Simulation summary

## Ba2ZrSnO6 (P4/mmm)
PBEsol results
density ρ: 6.712 g/cc
avg. NN distance r_NN: 2.240 Å
lattice parameter a: 4.168 Å
length of lattice vector c: 8.267 Å
mean distance between the barium site and the 12 closest atoms: 2.939 Å